hexagonal Zr$_{3}$C$_{2}$As (space group P6$_{3}$/mmc, #194) by DFT-r2SCAN => L* 76, redness (a*) 5, b* (CIELAB color) 9, C*$_{ab}$ 10
ErCsSe₂ (space group R3̄m, No. 166) by r²SCAN+rVV10 => shortest Er–Se bond length 2.85 Å, shortest Cs–Se bond length 3.55 Å
monoclinic Bi$_{6}$VO$_{8}$(PO$_{4}$)$_{2}$ (space group C2, #5) by r²SCAN+U => P 3p PDOS per atom integrated over occupied states 1.1, DOS-weighted average of E − E$_{VBM}$ over occupied P 3p states -5.77 eV, O 2p PDOS per atom integrated over occupied states 5.0, DOS-weighted average of E − E$_{VBM}$ over occupied O 2p states -3.30 eV
tetragonal nickel germanide (NiGe) (space group P4/nmm, #129) by DFT-r2SCAN => Drude plasma frequency 5.42 eV, rms Fermi velocity ⟨v_F²⟩^(1/2) 7.14 ×10⁵ m/s, resistivity–mean free path product (ρλ) 13.2 ×10⁻¹⁶ Ω m², ħω_p,min 5.29 eV, maximum plasma energy ħω_p 5.66 eV, ρ$_{0λ}$ along the best axis 11.2 ×10⁻¹⁶ Ω m²
hexagonal SrPtAl$_{9}$ (space group P6$_{3}$/mmc, #194) by DFT-r2SCAN => average Bader volume of Sr 19.8 Å3, average Bader volume of Pt 38.2 Å3, average Bader volume of Al 16.5 Å3
SrCaMn2O6 (space group Cmmm) by r²SCAN+U => conduction-band density-of-states effective mass 2.4 m_0, conduction band effective density of states N$_{c}$ at 300 K 9.3e+19 cm⁻³, energy difference from the first conduction band to the next with the same spin 0.00 eV, hole mass 1.5 m_0, hole DOS effective mass 2.6 m_0, 300 K effective density of valence-band states N$_{V}$ 1.1e+20 cm⁻³
rhombohedral Ba$_{3}$MoO$_{6}$ (space group R$\bar{3}$, #148) by DFT-HSE06 => calculated direct band gap 3.78 eV, calculated E$_{g}$^SOC 3.75 eV
tetragonal CsTlPbBi$_{2}$ (space group I$\bar{4}$m2, #119) by r²SCAN+rVV10 => interband imaginary permittivity ε″ at 0.5 eV 30, interband imaginary permittivity ε″ at 0.75 eV 24, interband imaginary permittivity ε″ at 1 eV 16, interband imaginary permittivity ε″ at 1.25 eV 11, interband imaginary permittivity ε″ at 1.5 eV 16, interband imaginary permittivity ε″ at 2 eV 17
monoclinic K$_{4}$Be$_{3}$O$_{5}$ (space group C2/c, #15) by GW (G0W0@r²SCAN) => calculated direct band gap 6.26 eV, quasiparticle weight at the valence band maximum 0.79, Z$_{CBM}$ 0.87
tetragonal TlBa$_{2}$CuHgO$_{5}$ (space group I4mm, #107) by DFT-r2SCAN => Fermi-level density of states g(E$_{F}$) in the presence of SOC 0.15 per eV per atom
tetragonal BaNd$_{2}$Mn$_{2}$O$_{7}$ (space group I4/mmm, #139) by r²SCAN+U => incompressibility 158 GPa
NbVF6 (space group Fm-3m) by DFT-HSE06 => calculated direct band gap 2.05 eV
rhombohedral Zr$_{4}$C$_{3}$N (space group R$\bar{3}$m, #166) by DFT-r2SCAN => orbital-resolved DOS at E$_{F}$ for Zr 4d (eV⁻¹ per Zr atom) 0.18, orbital-resolved DOS at E$_{F}$ for C 2p (eV⁻¹ per C atom) 0.090, orbital-resolved DOS at E$_{F}$ for N 2p (eV⁻¹ per N atom) 0.070
URb₄S₅ (space group I4, No. 79) by r²SCAN+rVV10 => Bader partial charge averaged over Rb sites 0.80 e, Bader partial charge averaged over U sites 2.17 e, Bader partial charge averaged over S sites -1.08 e
YZr3N4 (space group Cmmm) by DFT-r2SCAN => reflectance at a wavelength of 450 nm 16 %, reflectance at a wavelength of 550 nm 89 %, reflectance at a wavelength of 633 nm 93 %, reflectance at a wavelength of 650 nm 93 %
triclinic Ca$_{4}$NiCo$_{3}$Si$_{8}$O$_{24}$ (space group P1, #1) by r²SCAN+U => heat of formation -2.88 eV atom⁻¹